First-principles data

Cr₃AgSe₈ in No. 12, ferromagnetic (010) planes stacked antiferromagnetically by r²SCAN+rVV10 => largest spin moment on one atom 3.091 μB